{"compound": "the gas-phase dissociation MnCl2 → MnCl + Cl", "method": "B2GP-PLYP-D3(BJ)//ωB97X-D3(BJ)", "remark": "not checked against measurements", "bond dissociation energy (BDE) at 0 K [eV]": 4.47}
{"compound": "amorphous In-Ga-Zn-O (In:Ga:Zn = 1:3:2)", "system": "H atom (neighbours Ga at 1.64 Å (which has 3 O), Ga at 1.97 Å (3 O); nearest O at 2.78 and 2.81 Å) at an O vacancy holding one H (charge 0; as H on metal; the missing O was bonded to 3 Ga; nearest metals Ga at 1.8 Å, Ga at 1.8 Å, Ga at 2.0 Å, Ga at 3.5 Å and Zn at 3.5 Å)", "method": "DFT-r2SCAN", "remark": "not checked against measurements; a learned potential made the glass; it may ionize in a larger cell; this form is never the stable one in HSE06", "¹H isotropic hyperfine coupling constant [MHz]": 87, "¹H hyperfine coupling tensor principal component (smallest in magnitude) [MHz]": 74.0, "principal ¹H hyperfine coupling constant of intermediate magnitude [MHz]": 75.0, "largest-magnitude principal value of the ¹H hyperfine tensor [MHz]": 112}
{"compound": "zinc-blende Si₀.₅Ge₀.₅", "system": "defect pair of B replacing Si and a vacant Si site, ordered alloy, q = -1, S = 1, approximately Cs symmetry", "method": "DFT-HSE06", "total boron spin population [electrons]": 0.01, "total germanium spin population [electrons]": 1.35, "total silicon spin population [electrons]": 0.64}
{"compound": "PdSn₃", "space_group": "Cmce, no. 64", "system": "r²SCAN geometry, b < c < a setting", "method": "HSE06 + Boltzmann transport with a constant relaxation time", "remark": "the same calculation in r2SCAN missed its lab check on Hall coefficients for a constant mean free path", "ordinary R_H (B ∥ a, B → 0, 295 K) [×10⁻¹⁰ m³/C]": -6.94, "ordinary low-field Hall coefficient R_H for B ∥ b at 295 K (negative for electrons) [×10⁻¹⁰ m³/C]": 1.07, "weak-field ordinary Hall constant at 295 K for a c-axis field (positive if hole-like) [×10⁻¹⁰ m³/C]": -1.14, "295 K ordinary Hall coeff. (low field, avg. over directions, − for electrons, + for holes) [×10⁻¹⁰ m³/C]": -2.33}
{"compound": "ordered Hf₀.₅Zr₀.₅O₂", "space_group": "Pc, no. 7", "system": "Al replacing Zr, polar orthorhombic phase, Hf and Zr in alternate (001) planes, charge +1, spin 1, about C1 symmetry, nucleus: Hf with 7 O at 2.09 to 2.21 Å, 2.17 Å from the atom with the most spin", "method": "DFT-HSE06", "remark": "a lower, rearranged state exists", "N↑ − N↓ in the atom's Voronoi cell [electrons]": -0.012, "site-projected net spin of s character (PAW sphere) [electrons]": -0.001, "atomic p spin population ρ_p (PAW sphere) [electrons]": -0.001, "atomic d spin population ρ_d (PAW sphere) [electrons]": -0.011}
{"compound": "hydrolysis of the Ge–O bond in the GeO₂ cluster model GeCl(OH)₂-OGeH₃ by H2O in aqueous solution", "system": "associative pathway in pure water, 3 extra explicit H2O", "method": "ωB97M-V/SMD//B3LYP-D4", "remark": "this method missed its lab check", "IM3 adduct electronic energy (vs. free reactants) [kJ/mol]": -43.3, "TS4 electronic energy relative to infinitely separated reactants (Ge-O bond scission) [kJ/mol]": -23.9, "electronic energy of the post-reactive complex measured from the reactants at infinite separation [kJ/mol]": -33.9}
{"compound": "shandite Rh₃Tl₂S₂", "system": "r²SCAN geometry", "method": "LAK", "Sharvin conductance per unit area through the (0001) plane [×10¹⁵ S/m²]": 0.373, "Sharvin conductance per unit area through the (101̄0) plane [×10¹⁵ S/m²]": 0.379, "Sharvin conductance per unit area through the (112̄0) plane [×10¹⁵ S/m²]": 0.375, "Sharvin conductance per unit area through the (101̄1) plane [×10¹⁵ S/m²]": 0.381}
{"compound": "CuAl₂", "space_group": "I4/mcm, no. 140", "system": "free-standing (110) slab, 0.99 nm thick,, 9 atomic planes, both surfaces truncated at the Al plane 1.35 Å above the next Al plane, ordered array of 4.9 H adatoms per nm² on the upper surface, current in the [11̄1̄] direction at 300 K", "method": "RPBE on rescaled r²SCAN geometries", "remark": "not checked against measurements", "ballistic conductance per unit width G/W [G₀/nm]": 8.64, "area-specific ballistic conductance G_bal/A [×10¹⁵ S/m²]": 0.664, "ballistic G/A as a fraction of the bulk value": 0.683, "fraction of bulk conductivity at the same constant scattering time": 0.433, "ballistic conductance normalized to the clean-film value in the same crystallographic direction": 0.687}
{"compound": "InGaZnO₄ in the amorphous phase", "system": "Ga atom (bonded to 4 O; 3.85 Å from the defect) at an O vacancy (charge 0; the missing O was bonded to 3 In and 1 Zn; nearest metals In at 1.5 Å, In at 2.0 Å, In at 2.4 Å, Zn at 2.5 Å and Zn at 3.1 Å)", "method": "LAK on r²SCAN geometries", "remark": "such values missed their lab check; a learned potential made the glass", "C_Q(⁷¹Ga) [MHz]": -10.8}
{"compound": "4H-SiC", "system": "defect pair of As replacing Si and a vacant C site, 4H polytype, charge +1, on the C site with 4 Si at 1.88 to 1.90 Å and the Si site with 4 C at 1.89 to 1.90 Å, atom: Si with 3 C at 1.85 to 1.89 Å, 1.9 Å from the defect", "method": "DFT-r2SCAN", "remark": "the vacancy's electrons may be shared out unevenly", "ground-state Bader charge of Si [e]": 2.16, "change in Si Bader charge relative to the perfect crystal [e]": -0.58}
{"compound": "diamond cubic Si", "space_group": "Fd-3m", "system": "Ag on Si's site next to interstitial H, charge -1, spin 1/2, about Cs symmetry, nucleus: Si with 4 Si at 2.35 to 2.36 Å, 3.8 Å from the atom with the most spin, mean of 2 alike, the lower in axial coupling's size of 2 such", "method": "PBEsol on HSE06 geometries", "remark": "not fully relaxed", "N↑ − N↓ in the atom's Voronoi cell [electrons]": 0.015}
{"compound": "Ti₂SnC MAX phase", "method": "r²SCAN + spin-orbit coupling", "remark": "not checked against measurements", "A_FS (sum of spin-up and spin-down) [Å⁻²]": 23.2, "average carrier speed at the Fermi level [×10⁵ m/s]": 5.69, "DOS at E_F [states/(eV atom)]": 0.416}
{"compound": "the gas-phase dissociative electron attachment e⁻ + GeFCl3 → GeFCl2 + Cl⁻", "method": "CCSD(T)//ωB97X-D3(BJ)", "remark": "not checked against measurements", "thermochemical threshold at 0 K [eV]": 0.40}
{"compound": "SiH₂CH₃ on Si-terminated NiSi₂(111)", "method": "rev-vdW-DF2", "remark": "this method missed its lab check", "formation energy relative to CH₄(g), SiH₄(g) and H₂(g) [eV]": -0.49}
{"compound": "gas-phase reaction cyclo[C(CH3)(SiI3)CHCHCHCH] → cyclo[C(CH3)(SiI2)CHCHCHCH] + I", "method": "rev-vdW-DF2//PBE0-D3(BJ)", "remark": "not checked against measurements", "molar reaction enthalpy at 298 K [kJ/mol]": 269.2}
{"compound": "Au", "space_group": "Fm3̄m, no. 225", "system": "free-standing (100) slab, 0.41 nm thick,, 2 ML thick", "method": "PBEsol on rescaled r²SCAN geometries", "remark": "this method missed its lab check on elements' work functions", "Φ [eV]": 5.42}
{"compound": "H₃PO₄-assisted hydrolysis of the Si–N bond in the silicon nitride cluster model Si(NH₂)₃-NHSi(NH₂)₃ in aqueous solution", "system": "associative attack at 1 molar etchant, with 3 more water molecules included explicitly", "method": "ωB97M-V/C-PCM//B3LYP-D4", "remark": "this method missed its lab check", "G_rel of the 4th TS (Si–N bond-breaking step, 25 °C, separated reactants as reference) [kJ/mol]": -25.4, "product-complex free energy at 25 °C, referenced to the free reactants [kJ/mol]": -88.1}
{"compound": "isolated neutral Cu–La diatomic system", "system": "lowest-energy state found, zero impact parameter, as a function of c.m. collision energy", "method": "scalar-relativistic PBE0", "remark": "not checked against measurements", "minimum internuclear distance at a collision energy of 1000 eV [angstrom]": 0.641, "minimum internuclear distance at a collision energy of 3000 eV [angstrom]": 0.459}
{"compound": "gaseous CrO2H2⁺", "system": "doublet, rearranged, cation of: dihydridodioxochromium", "method": "ωB97X-D3(BJ)", "shortest Cr–O interatomic distance [angstrom]": 1.498, "shortest Cr–H interatomic distance [angstrom]": 1.531}
{"compound": "hydroxylated m-HfO₂(1̄11) with 2.3 terminal and 2.3 bridging OH groups per nm²", "system": "band of the torsion of CH3 bonded to Si (one mode per cell) at the reacting site after the step O-H* + SiMe2(NMe2)2 → O-SiMe2(NMe2)* + HNMe2, cell area 1.3 nm²", "method": "rev-vdW-DF2", "remark": "not checked against measurements; the product may have lower forms; less sure, as it couples to atoms that were held", "surface-normal component of the infrared intensity per cell [km/mol]": 0.6}
{"compound": "gas-phase abstraction Ir(EtCp)(cod) + OH → Ir(cyclo[CH2CH2CHCHCH2CHCHCH])(EtCp) + H2O", "system": "cod: 1,5-cyclooctadiene", "method": "PBE0-D3(BJ)//ωB97X-D3(BJ)", "remark": "the same calculation in ωB97M-V missed its lab check on activation energies", "Δ‡H at 298 K (doublet PES, referenced to separated reactants) [kJ/mol]": -31.4}
{"compound": "alpha-quartz SiO₂", "space_group": "P3₂21, no. 154", "system": "defect pair of B replacing Si and Ga replacing Si, charge -1, spin 1/2, about C1 symmetry, nucleus: Si with 4 O at 1.59 to 1.63 Å, 3.77 Å from the atom with the most spin", "method": "r²SCAN on HSE06 geometries", "N↑ − N↓ in the atom's Voronoi cell [electrons]": 0.000}
{"compound": "amorphous In-Ga-Zn-O (In:Ga:Zn = 4:1:1)", "system": "O atom (bonded to 4 In; 3.36 Å from the defect) at an O vacancy holding one H (charge +1; as H on metal; the missing O was bonded to 3 In and 1 Ga; nearest metals In at 2.2 Å, In at 2.2 Å, In at 2.3 Å, Ga at 2.4 Å and In at 3.1 Å)", "method": "HSE06 on r²SCAN geometries", "remark": "such values missed their lab check; a learned potential made the glass", "NQCC C_Q for ¹⁷O [MHz]": 3.55}
{"compound": "Gd-doped tetragonal (P42/nmc) Hf₀.₅Zr₀.₅O₂ with Gd on 6.25% of cation sites and compensating vacancies on 1.56% of O sites", "system": "coherent with the (111) plane of the polar phase at +1% biaxial strain, in its own most stable orientation, one SQS supercell (Hf₁₅Zr₁₅Gd₂O₆₃)", "method": "r²SCAN+rVV10", "remark": "not checked against measurements; the tetragonal cell is distorted, and is tetragonal only on average", "min(a_pc, b_pc, c_pc) [angstrom]": 5.111, "intermediate edge length of the pseudocubic cell [angstrom]": 5.115, "long-axis lattice parameter of the pseudocubic cell [angstrom]": 5.209}